Relaxed structures from a DFT study of these cases:
- O on C's site with added H near the interface of SiO2 on the polar faces of 4H-SiC
- O on C's site near the interface of SiO2 on the polar faces of 4H-SiC

They can include metastable forms and reference structures, such as a clean host or a free molecule. Learned potentials proposed many of the starting structures, and made any amorphous part.

A periodic cell (C90H9O64Si120, charge +2, net moment 1 μB), relaxed in r2SCAN:
283
Lattice="11.0972 0 0 -0.4268 11.089 0 -0.8096 0.6209 25.9901" pbc="T T T"
C 4.065 4.624 0.484
C 4.929 1.622 0.619
C 3.176 7.612 0.601
C 10.85 0.094 0.733
C 7.961 1.024 0.705
C 1.885 2.368 0.728
C 7.033 3.876 0.748
C 0.972 5.289 0.7
C 6.163 6.85 0.673
C 8.28 9.009 0.678
C 2.318 10.544 0.726
C 10.011 3.036 0.757
C 9.185 6.052 0.791
C 0.184 8.274 0.776
C 5.305 9.8 0.756
Si 2.756 5.843 1.132
Si 3.626 2.887 1.193
Si 7.036 10.304 1.232
Si 1.458 0.644 1.335
Si 6.596 2.159 1.306
Si 0.602 3.565 1.342
Si 5.741 5.12 1.259
Si 7.855 7.306 1.325
Si 4.881 8.069 1.299
Si 1.898 8.802 1.304
Si 9.983 9.483 1.343
Si 4.034 11.027 1.32
Si 8.737 4.303 1.354
Si -0.224 6.573 1.404
Si 9.634 1.347 1.456
C 3.62 2.887 3.131
C 2.752 5.835 3.098
C 1.467 0.651 3.227
C 6.599 2.136 3.203
C 0.615 3.597 3.232
C 8.734 4.346 3.235
C 5.732 5.102 3.169
C 7.877 7.305 3.218
C 4.883 8.055 3.192
C 1.905 8.788 3.202
C 9.999 9.505 3.236
C 7.037 10.294 3.165
C 4.037 11.017 3.208
C 9.602 1.37 3.299
C -0.22 6.561 3.267
Si 6.176 0.412 3.815
Si 3.185 1.16 3.796
Si 8.306 2.621 3.845
Si 5.317 3.378 3.789
Si 2.337 4.121 3.765
Si 7.438 5.582 3.828
Si 4.451 6.327 3.793
Si 1.498 7.058 3.821
Si 6.593 8.557 3.809
Si 3.607 9.284 3.821
Si 0.618 10.004 3.835
Si 0.208 1.88 3.872
Si 10.44 4.836 3.85
Si 9.581 7.79 3.863
Si 8.726 10.736 3.866
C 6.175 0.403 5.719
C 3.183 1.152 5.711
C 8.314 2.624 5.733
C 5.326 3.374 5.7
C 2.336 4.124 5.685
C 10.431 4.849 5.744
C 7.442 5.583 5.737
C 4.456 6.328 5.717
C 1.494 7.058 5.736
C 6.591 8.553 5.725
C 3.606 9.275 5.722
C 0.619 9.998 5.745
C 0.201 1.882 5.764
C 9.584 7.794 5.76
C 8.725 10.743 5.763
Si 1.477 0.629 6.313
Si 6.606 2.129 6.308
Si 3.62 2.89 6.264
Si 0.623 3.633 6.297
Si 5.732 5.099 6.342
Si 7.864 7.315 6.349
Si 4.039 10.994 6.316
Si 9.576 1.383 6.361
Si 8.724 4.349 6.354
Si 2.766 5.833 6.359
Si -0.216 6.571 6.356
Si 4.887 8.053 6.351
Si 1.913 8.779 6.366
Si 10.006 9.516 6.379
Si 7.016 10.266 6.372
C 6.618 2.132 8.193
C 3.607 2.888 8.188
C 0.626 3.631 8.216
C -0.209 6.569 8.248
C 7.862 7.322 8.239
C 4.03 10.976 8.215
C 1.472 0.625 8.251
C 9.575 1.384 8.257
C 8.733 4.346 8.255
C 5.725 5.092 8.252
C 2.765 5.823 8.286
C 4.888 8.055 8.267
C 1.912 8.788 8.278
C 10.011 9.526 8.278
C 7.012 10.277 8.286
Si 1.892 2.365 8.488
Si 4.898 1.629 8.656
Si 6.994 3.843 8.838
Si 9.163 6.107 8.83
Si 7.865 0.915 8.906
Si 10.032 3.094 8.855
Si 4.036 4.589 8.916
Si 1.059 5.344 8.912
Si 6.165 6.823 8.891
Si 3.194 7.554 8.917
Si 0.2 8.293 8.899
Si 8.294 9.038 8.902
Si 5.309 9.78 8.91
Si 2.354 10.508 8.899
Si -0.681 11.253 8.903
H 2.228 2.835 10.106
C 10.077 3.092 10.73
C 6.962 3.818 10.713
C 9.16 6.113 10.687
C 7.838 0.936 10.845
C 1.057 5.33 10.837
C 6.164 6.835 10.8
C 3.2 7.554 10.835
C 0.203 8.302 10.799
C 8.295 9.051 10.807
C 5.298 9.832 10.84
C 2.361 10.561 10.809
C -0.663 11.282 10.806
C 4.055 4.548 10.862
C 1.974 2.429 11.104
Si 8.74 4.348 11.132
O 4.876 1.676 11.386
Si 5.78 5.1 11.43
Si -0.256 6.564 11.418
Si 7.885 7.302 11.409
Si 1.906 8.791 11.443
Si 10.016 9.541 11.417
Si 1.47 0.649 11.458
Si 9.589 1.432 11.485
Si 2.766 5.83 11.492
Si 4.898 8.065 11.492
Si 7.024 10.279 11.471
Si 6.666 2.189 11.579
Si 0.582 3.66 11.566
Si 4.012 10.958 11.593
Si 3.641 2.954 11.759
C 8.745 4.334 12.86
C 1.488 0.68 13.309
C 5.822 5.08 13.311
C -0.282 6.541 13.32
C 7.905 7.274 13.303
C 1.884 8.802 13.316
C 10.022 9.564 13.284
C 2.786 5.855 13.397
C 4.921 8.057 13.431
C 7.025 10.281 13.356
C 9.593 1.453 13.463
C 6.643 2.184 13.471
C 0.558 3.641 13.486
C 4.022 10.97 13.468
C 3.608 2.938 13.632
Si 7.645 5.447 13.834
Si 10.193 4.814 13.907
Si 1.421 7.079 13.93
Si 9.598 7.822 13.879
Si 0.617 10.042 13.931
Si 6.186 0.415 14.036
Si 0.228 1.874 14.049
Si 8.384 2.891 13.953
Si 4.56 6.303 13.971
Si 6.668 8.524 13.999
Si 8.736 10.774 13.969
Si 3.165 1.133 14.061
Si 5.39 3.437 14.089
Si 2.234 4.221 14.146
Si 3.556 9.198 14.092
C 8.727 4.435 15.192
H 1.265 7.156 15.377
O 9.539 7.952 15.505
O 6.046 0.416 15.635
O 4.796 6.178 15.593
O 6.991 8.562 15.623
O 0.653 10.206 15.572
O 8.735 10.516 15.593
O 2.953 0.988 15.672
O 0.439 1.66 15.695
O 5.591 3.673 15.695
O 1.948 4.516 15.733
O 3.314 8.929 15.69
Si 8.486 9.006 16.178
Si 1.511 0.529 16.294
H 8.704 4.483 16.278
Si 5.194 4.961 16.61
O 2.424 6.765 17.145
Si 6.236 0.739 17.204
H 10.44 1.841 17.185
Si 2.382 5.152 17.178
Si 3.08 8.252 17.173
O 7.471 1.77 17.316
O 3.868 4.582 17.442
O 6.259 5.353 17.743
O 8.747 8.954 17.739
O 4.902 1.456 17.787
O 4.554 8.171 17.805
O 6.096 10.393 17.905
O 1.196 11.509 17.884
O 10.023 1.547 18.003
O 2.104 9.133 18.106
Si 8.601 2.162 18.413
O 1.488 4.582 18.389
O 8.699 3.786 18.522
O 8.943 6.482 18.718
Si 5.577 9.06 18.679
Si 8.384 7.982 18.983
Si 1.467 10.33 19
O 6.773 8.06 19.092
Si 4.567 2.218 19.188
O 3.003 2.602 19.294
Si 5.891 5.053 19.343
O 5.502 3.49 19.436
Si 8.711 5.078 19.509
Si 1.888 3.686 19.702
O 0.046 9.999 19.668
O 8.132 1.454 19.789
H 4.834 5.927 19.841
O 4.814 9.551 19.996
O 0.543 2.964 20.239
O 7.251 5.228 20.199
O 2.484 10.684 20.225
O 4.967 1.161 20.332
O 9.037 8.583 20.315
O 9.837 4.863 20.635
Si 4.044 10.765 20.709
Si 10.079 9.695 20.846
O 2.445 4.64 20.913
Si 8.657 1.171 21.289
Si -0.511 3.595 21.315
O 9.248 10.998 21.32
O 9.502 2.487 21.732
O 1.049 6.703 21.747
O -0.231 9.04 22.098
O 7.347 0.926 22.224
Si 1.644 5.256 22.189
O 4.52 10.649 22.251
O 0.405 4.225 22.518
Si 0.189 7.638 22.752
Si 5.625 11.515 23.078
O 9.957 6.794 23.184
O 2.523 5.537 23.519
O 5.227 1.57 23.831
O 8.824 4.454 24.079
O 1.132 7.906 24.05
O 4.086 3.694 24.195
O 3.94 8.163 24.246
O 6.683 8.234 24.25
O 2.616 1.571 24.34
O 9.773 2.022 24.296
O 5.092 5.972 24.296
O 2.396 10.102 24.307
O 8.712 10.358 24.308
O 6.162 10.647 24.32
O 0 11.219 24.305
Si 9.585 5.869 24.445
Si 3.682 5.173 24.586
Si 4.065 2.199 24.722
Si 2.445 8.546 24.737
Si 5.328 7.5 24.788
Si 7.322 9.653 24.811
Si 1.5 11.302 24.866
Si 9.633 11.611 24.853
Si 8.798 3.111 25.013
O 7.45 2.124 25.3
O -0.099 5.646 25.265
O 8.551 6.76 25.336
H 0.994 3.001 25.622
H 6.255 4.489 25.643
H -0.648 8.847 25.67
H 4.464 10.426 25.653

A periodic cell (C90H9O64Si120, net moment 1 μB), relaxed in r2SCAN:
283
Lattice="11.0972 0 0 -0.4268 11.089 0 -0.8096 0.6209 25.9901" pbc="T T T"
C 4.054 4.646 0.488
C 4.923 1.643 0.628
C 3.165 7.637 0.609
C 10.842 0.118 0.746
C 7.953 1.048 0.717
C 1.876 2.391 0.736
C 0.964 5.31 0.708
C 6.153 6.873 0.682
C 8.271 9.033 0.689
C 2.31 10.569 0.737
C 10.002 3.059 0.765
C 7.025 3.898 0.758
C 9.175 6.074 0.799
C 0.176 8.297 0.786
C 5.297 9.824 0.766
Si 2.746 5.866 1.147
Si 3.616 2.908 1.211
Si 6.588 2.183 1.327
Si 5.732 5.14 1.275
Si 7.847 7.329 1.339
Si 4.872 8.094 1.316
Si 1.889 8.828 1.324
Si 7.027 10.328 1.253
Si 4.026 11.05 1.34
Si 1.45 0.67 1.357
Si 0.593 3.587 1.358
Si 8.728 4.326 1.372
Si -0.233 6.594 1.418
Si 9.977 9.507 1.363
Si 9.625 1.372 1.476
C 3.609 2.911 3.138
C 2.742 5.861 3.099
C 1.459 0.677 3.237
C 6.589 2.158 3.213
C 0.602 3.618 3.234
C 8.726 4.366 3.245
C 5.722 5.123 3.174
C 7.869 7.327 3.223
C 4.873 8.08 3.201
C 1.897 8.816 3.213
C 9.993 9.529 3.246
C 7.029 10.318 3.175
C 4.029 11.043 3.219
C 9.595 1.395 3.312
C -0.23 6.581 3.273
Si 6.166 0.435 3.839
Si 3.175 1.185 3.826
Si 5.304 3.398 3.813
Si 2.32 4.147 3.779
Si 7.43 5.603 3.842
Si 4.441 6.349 3.806
Si 1.488 7.085 3.835
Si 6.585 8.579 3.826
Si 3.6 9.313 3.846
Si 0.203 1.905 3.902
Si 8.294 2.641 3.87
Si 10.433 4.854 3.876
Si 9.574 7.813 3.877
Si 0.613 10.036 3.865
Si 8.72 10.759 3.886
C 6.168 0.422 5.733
C 3.176 1.183 5.725
C 5.306 3.392 5.709
C 2.31 4.161 5.672
C 7.434 5.603 5.737
C 4.447 6.35 5.716
C 1.483 7.092 5.735
C 6.586 8.573 5.729
C 3.602 9.308 5.741
C 0.196 1.907 5.78
C 8.297 2.641 5.751
C 10.427 4.862 5.758
C 9.577 7.818 5.762
C 0.617 10.041 5.763
C 8.719 10.763 5.77
Si 6.587 2.147 6.343
Si 3.573 2.934 6.292
Si 1.481 0.679 6.389
Si 9.576 1.403 6.38
Si 0.626 3.645 6.361
Si 8.716 4.368 6.37
Si 5.723 5.115 6.35
Si 2.749 5.86 6.362
Si -0.225 6.59 6.365
Si 7.859 7.334 6.36
Si 4.88 8.073 6.365
Si 1.903 8.813 6.384
Si 10.007 9.541 6.393
Si 7.011 10.285 6.392
Si 4.032 11.03 6.356
C 3.544 2.959 8.135
C 6.581 2.132 8.228
C 0.628 3.644 8.244
C 5.723 5.109 8.243
C -0.219 6.593 8.245
C 7.86 7.334 8.239
C 1.487 0.681 8.286
C 9.575 1.397 8.255
C 8.715 4.358 8.255
C 2.748 5.862 8.265
C 4.887 8.07 8.264
C 1.912 8.818 8.283
C 10.014 9.544 8.28
C 7.016 10.284 8.293
C 4.038 11.031 8.258
Si 4.812 1.731 8.702
Si 9.158 6.112 8.833
Si 7.874 0.92 8.925
Si 1.904 2.424 8.892
Si 10.032 3.113 8.852
Si 6.976 3.842 8.854
Si 4.015 4.622 8.888
Si 1.047 5.358 8.905
Si 6.164 6.827 8.894
Si 3.188 7.578 8.917
Si 0.204 8.312 8.903
Si 8.303 9.046 8.909
Si 5.312 9.789 8.931
Si 2.353 10.546 8.924
Si -0.654 11.273 8.91
H 4.468 2.085 10.091
C 10.052 3.09 10.716
C 6.947 3.754 10.722
C 9.162 6.092 10.686
C 7.959 0.887 10.842
C 1.889 2.419 10.812
C 4.031 4.641 10.809
C 1.052 5.347 10.817
C 6.184 6.782 10.795
C 3.201 7.572 10.827
C 0.221 8.302 10.797
C 8.326 9.021 10.806
C 5.354 9.706 10.84
C 2.421 10.568 10.828
C -0.614 11.264 10.806
Si 8.72 4.32 11.126
Si 1.522 0.684 11.422
Si 5.769 5.048 11.409
Si -0.249 6.56 11.404
Si 7.894 7.278 11.402
Si 1.93 8.813 11.437
Si 10.04 9.538 11.409
O 5.37 1.183 11.45
Si 9.647 1.41 11.465
Si 0.603 3.632 11.465
Si 2.757 5.851 11.467
Si 4.923 8.004 11.479
Si 7.058 10.247 11.457
Si 6.744 2.073 11.603
Si 3.46 3.049 11.607
Si 4.122 10.86 11.623
C 8.744 4.32 12.853
C 1.504 0.676 13.282
C 5.823 5.06 13.296
C -0.273 6.532 13.307
C 7.914 7.258 13.301
C 1.892 8.789 13.313
C 10.035 9.552 13.281
C 7.04 10.262 13.349
C 0.573 3.623 13.42
C 2.789 5.855 13.377
C 4.93 8.027 13.431
C 9.616 1.443 13.453
C 6.69 2.166 13.504
C 3.586 2.925 13.536
C 4.03 10.911 13.509
Si 7.65 5.428 13.824
Si 10.213 4.795 13.864
Si 1.429 7.067 13.915
Si 9.609 7.809 13.866
Si 0.636 10.042 13.904
Si 6.194 0.396 14.032
Si 3.184 1.126 14
Si 0.25 1.871 14.012
Si 8.404 2.878 13.958
Si 5.375 3.398 14.009
Si 4.558 6.278 13.951
Si 6.673 8.507 13.984
Si 8.751 10.768 13.952
Si 2.244 4.197 14.079
Si 3.561 9.173 14.096
C 8.767 4.426 15.182
H 1.268 7.144 15.363
O 9.549 7.941 15.499
O 2.973 1.026 15.633
O 5.523 3.615 15.642
O 4.774 6.143 15.585
O 6.997 8.549 15.619
O 0.686 10.214 15.552
O 8.747 10.509 15.586
O 5.653 11.454 15.645
O 0.449 1.662 15.675
O 1.938 4.509 15.69
O 3.316 8.884 15.701
Si 1.544 0.545 16.249
Si 8.494 8.998 16.153
H 8.765 4.486 16.267
Si 5.167 4.899 16.56
H 10.411 1.761 17.112
Si 2.37 5.114 17.135
Si 6.227 0.724 17.196
O 2.421 6.729 17.167
Si 3.071 8.216 17.169
O 7.45 1.769 17.334
O 3.852 4.538 17.43
O 6.248 5.281 17.694
O 8.746 8.949 17.724
O 4.887 1.443 17.774
O 4.539 8.156 17.832
O 1.23 11.501 17.85
O 6.08 10.393 17.942
O 10.02 1.531 17.967
O 2.088 9.097 18.108
Si 8.607 2.151 18.395
O 1.477 4.543 18.358
O 8.718 3.773 18.522
O 8.946 6.475 18.715
Si 5.57 9.044 18.688
Si 8.387 7.979 18.963
Si 1.473 10.325 18.967
O 6.777 8.048 19.089
Si 4.555 2.198 19.174
O 2.991 2.578 19.315
Si 5.877 5.027 19.292
O 5.484 3.47 19.445
Si 8.701 5.069 19.496
Si 1.875 3.675 19.682
O 0.05 10.028 19.657
O 8.156 1.453 19.785
H 4.827 5.916 19.779
O 4.828 9.519 20.029
O 0.526 2.965 20.235
O 7.231 5.216 20.16
O 2.492 10.667 20.201
O 4.975 1.139 20.313
O 9.049 8.584 20.294
O 9.809 4.86 20.646
Si 4.046 10.748 20.702
Si 10.084 9.699 20.828
O 2.425 4.641 20.894
Si 8.657 1.168 21.288
Si -0.522 3.595 21.314
O 9.242 10.989 21.323
O 9.503 2.479 21.744
O 1.041 6.703 21.747
O -0.226 9.041 22.082
O 7.337 0.93 22.214
Si 1.639 5.254 22.18
O 4.506 10.66 22.254
O 0.399 4.226 22.513
Si 0.189 7.645 22.753
Si 5.613 11.528 23.076
O 9.954 6.809 23.19
O 2.522 5.531 23.507
O 5.215 1.586 23.826
O 1.137 7.918 24.043
O 8.82 4.471 24.083
O 4.097 3.713 24.207
O 2.613 1.593 24.347
O 9.761 2.044 24.308
O 5.077 6 24.297
O 3.931 8.192 24.254
O 6.672 8.259 24.261
O 2.377 10.124 24.313
O 8.703 10.384 24.319
O 6.155 10.668 24.32
O -0.009 11.248 24.315
Si 9.578 5.887 24.456
Si 3.674 5.19 24.596
Si 4.064 2.218 24.736
Si 5.317 7.525 24.804
Si 2.436 8.571 24.752
Si 7.313 9.678 24.828
Si 1.491 11.328 24.884
Si 9.625 11.635 24.873
Si 8.787 3.132 25.029
O 7.437 2.148 25.308
O -0.105 5.673 25.268
O 8.537 6.774 25.34
H 0.984 3.022 25.63
H 6.248 4.508 25.653
H -0.656 8.874 25.681
H 4.456 10.452 25.663

A periodic cell (C90H9O64Si120, charge -1), relaxed in r2SCAN:
283
Lattice="11.0972 0 0 -0.4268 11.089 0 -0.8096 0.6209 25.9901" pbc="T T T"
C 4.058 4.641 0.49
C 4.928 1.639 0.628
C 3.169 7.633 0.609
C 10.846 0.114 0.745
C 7.957 1.044 0.718
C 1.881 2.387 0.736
C 0.968 5.306 0.708
C 6.156 6.868 0.682
C 8.274 9.03 0.687
C 2.314 10.565 0.737
C 10.007 3.055 0.764
C 7.029 3.894 0.757
C 9.179 6.07 0.799
C 0.179 8.293 0.785
C 5.301 9.819 0.765
Si 3.62 2.903 1.217
Si 2.75 5.862 1.152
Si 6.593 2.179 1.33
Si 5.736 5.135 1.279
Si 7.851 7.325 1.341
Si 4.875 8.09 1.32
Si 1.892 8.824 1.327
Si 7.031 10.324 1.258
Si 4.031 11.046 1.344
Si 1.455 0.666 1.361
Si 0.598 3.583 1.362
Si 8.732 4.322 1.375
Si -0.229 6.589 1.421
Si 9.981 9.503 1.366
Si 9.629 1.368 1.479
C 3.613 2.906 3.138
C 2.746 5.856 3.097
C 1.464 0.672 3.237
C 6.593 2.154 3.213
C 0.607 3.613 3.233
C 8.73 4.361 3.244
C 5.726 5.118 3.174
C 7.872 7.323 3.221
C 4.877 8.075 3.201
C 1.902 8.812 3.212
C 9.997 9.525 3.245
C 7.033 10.314 3.175
C 4.033 11.038 3.219
C 9.6 1.39 3.311
C -0.226 6.577 3.272
Si 6.17 0.431 3.845
Si 3.181 1.181 3.834
Si 5.309 3.392 3.82
Si 2.325 4.142 3.785
Si 7.434 5.598 3.846
Si 4.445 6.344 3.811
Si 1.492 7.08 3.839
Si 6.589 8.574 3.83
Si 0.208 1.901 3.906
Si 8.298 2.637 3.876
Si 10.438 4.849 3.88
Si 9.578 7.809 3.881
Si 3.604 9.309 3.852
Si 0.617 10.032 3.87
Si 8.724 10.755 3.89
C 6.173 0.417 5.733
C 3.182 1.178 5.727
C 8.301 2.635 5.75
C 5.311 3.385 5.71
C 2.316 4.155 5.671
C 7.438 5.598 5.735
C 4.451 6.344 5.713
C 1.487 7.087 5.732
C 6.59 8.568 5.729
C 3.607 9.303 5.74
C 0.202 1.903 5.778
C 10.433 4.857 5.756
C 9.581 7.813 5.761
C 0.622 10.037 5.762
C 8.724 10.758 5.77
Si 3.58 2.928 6.308
Si 1.487 0.677 6.396
Si 9.582 1.4 6.384
Si 6.59 2.139 6.356
Si 0.634 3.64 6.369
Si 8.721 4.363 6.373
Si 5.726 5.108 6.356
Si 2.753 5.853 6.368
Si -0.22 6.585 6.369
Si 7.863 7.328 6.364
Si 4.883 8.066 6.369
Si 1.908 8.808 6.388
Si 10.012 9.537 6.398
Si 7.016 10.281 6.399
Si 4.039 11.027 6.371
C 3.549 2.954 8.143
C 6.589 2.123 8.231
C 0.636 3.639 8.244
C 5.725 5.1 8.24
C -0.215 6.589 8.243
C 7.864 7.328 8.238
C 1.495 0.679 8.284
C 9.586 1.393 8.252
C 8.721 4.354 8.25
C 2.751 5.856 8.262
C 4.89 8.059 8.259
C 1.916 8.812 8.279
C 10.02 9.539 8.279
C 7.021 10.278 8.293
C 4.046 11.023 8.263
Si 4.817 1.728 8.737
Si 9.162 6.106 8.834
Si 7.888 0.915 8.934
Si 1.915 2.421 8.915
Si 10.04 3.109 8.856
Si 6.98 3.835 8.853
Si 4.017 4.614 8.909
Si 1.052 5.352 8.91
Si 6.166 6.814 8.897
Si 3.19 7.569 8.922
Si 0.209 8.307 8.904
Si 8.308 9.04 8.912
Si 5.317 9.774 8.938
Si 2.36 10.542 8.925
Si -0.642 11.27 8.914
H 4.452 2.11 10.146
C 10.059 3.092 10.715
C 6.95 3.748 10.712
C 9.166 6.087 10.683
C 8.005 0.882 10.836
C 1.899 2.428 10.823
C 4.019 4.644 10.815
C 1.052 5.345 10.817
C 6.19 6.757 10.793
C 3.198 7.565 10.827
C 0.225 8.297 10.795
C 8.333 9.014 10.804
C 5.362 9.65 10.832
C 2.426 10.563 10.82
C -0.592 11.259 10.805
Si 8.72 4.312 11.12
O 5.538 1.01 11.276
Si 1.545 0.696 11.419
Si 5.755 5.022 11.404
Si -0.246 6.554 11.403
Si 7.893 7.27 11.397
Si 1.937 8.812 11.431
Si 10.045 9.537 11.404
Si 7.055 10.247 11.441
Si 9.668 1.407 11.457
Si 0.624 3.626 11.467
Si 2.757 5.833 11.47
Si 4.925 7.976 11.47
Si 6.739 2.068 11.575
Si 3.551 2.979 11.635
Si 4.13 10.846 11.596
C 8.735 4.322 12.846
C 1.503 0.681 13.283
C 5.812 5.059 13.294
C -0.276 6.532 13.308
C 7.91 7.256 13.297
C 1.891 8.798 13.307
C 10.033 9.552 13.277
C 7.037 10.262 13.34
C 9.614 1.443 13.448
C 0.561 3.627 13.42
C 2.779 5.866 13.382
C 4.927 8.027 13.426
C 6.663 2.161 13.478
C 4.034 10.935 13.483
C 3.546 2.961 13.611
Si 7.635 5.424 13.817
Si 8.386 2.873 13.936
Si 10.203 4.791 13.86
Si 4.547 6.279 13.943
Si 1.428 7.077 13.912
Si 9.605 7.809 13.859
Si 0.634 10.049 13.897
Si 8.746 10.771 13.938
Si 6.19 0.4 14.01
Si 3.186 1.148 13.995
Si 0.247 1.877 14.006
Si 5.349 3.394 14.001
Si 6.669 8.508 13.971
Si 2.226 4.208 14.092
Si 3.564 9.189 14.073
C 8.749 4.42 15.172
H 1.261 7.177 15.36
O 9.543 7.942 15.495
O 6.078 0.376 15.631
O 2.977 0.992 15.634
O 5.553 3.623 15.64
O 4.761 6.148 15.582
O 6.99 8.553 15.613
O 0.669 10.208 15.55
O 8.741 10.513 15.578
O 0.448 1.664 15.675
O 1.855 4.567 15.7
O 3.323 8.907 15.688
Si 8.488 9.002 16.139
Si 1.539 0.539 16.237
H 8.742 4.476 16.257
Si 5.154 4.898 16.544
H 10.411 1.762 17.095
Si 2.35 5.138 17.127
Si 6.221 0.738 17.177
O 2.428 6.752 17.18
Si 3.078 8.236 17.151
O 7.444 1.781 17.331
O 3.827 4.528 17.399
O 6.22 5.295 17.695
O 8.74 8.955 17.714
O 4.883 1.456 17.768
O 4.545 8.174 17.819
O 1.214 11.509 17.845
O 6.079 10.414 17.937
O 10.021 1.555 17.958
O 2.103 9.117 18.103
Si 8.604 2.16 18.386
O 1.477 4.581 18.378
O 8.702 3.782 18.53
O 8.934 6.483 18.717
Si 5.569 9.064 18.676
Si 8.381 7.992 18.953
Si 1.473 10.337 18.956
O 6.772 8.069 19.093
Si 4.544 2.211 19.164
O 2.978 2.585 19.309
Si 5.854 5.043 19.286
O 5.463 3.486 19.447
Si 8.681 5.08 19.498
Si 1.871 3.691 19.681
O 0.054 10.026 19.656
O 8.163 1.455 19.779
H 4.805 5.93 19.78
O 4.822 9.535 20.018
O 0.517 2.985 20.231
O 7.209 5.232 20.158
O 2.485 10.683 20.199
O 4.966 1.155 20.308
O 9.047 8.591 20.286
O 9.786 4.87 20.655
Si 4.041 10.763 20.693
Si 10.086 9.701 20.822
O 2.429 4.635 20.909
Si 8.66 1.171 21.281
Si -0.533 3.607 21.311
O 9.247 10.993 21.321
O 9.502 2.483 21.743
O 1.044 6.703 21.749
O -0.23 9.039 22.078
O 7.339 0.931 22.207
Si 1.638 5.253 22.186
O 4.503 10.671 22.245
O 0.389 4.233 22.514
Si 0.189 7.646 22.752
Si 5.615 11.53 23.07
O 9.955 6.808 23.191
O 2.518 5.529 23.517
O 5.221 1.588 23.826
O 1.138 7.921 24.041
O 8.826 4.466 24.082
O 4.094 3.71 24.206
O 2.619 1.587 24.346
O 9.767 2.04 24.308
O 5.076 5.997 24.295
O 3.933 8.189 24.252
O 6.672 8.256 24.26
O 2.381 10.121 24.313
O 8.704 10.383 24.317
O 6.157 10.663 24.308
O -0.005 11.244 24.315
Si 9.581 5.884 24.457
Si 3.674 5.186 24.602
Si 4.068 2.215 24.739
Si 5.318 7.521 24.807
Si 2.439 8.568 24.754
Si 7.314 9.676 24.828
Si 1.495 11.324 24.888
Si 9.629 11.632 24.875
Si 8.793 3.128 25.031
O 7.444 2.143 25.306
O -0.101 5.674 25.267
O 8.537 6.769 25.338
H 0.989 3.018 25.631
H 6.252 4.504 25.653
H -0.652 8.868 25.68
H 4.461 10.449 25.663
